Simulation summary

Compound	Space group	Theory	Computed energy gap [eV]
Ni$_{4}$YSi	#65	LDA	0.00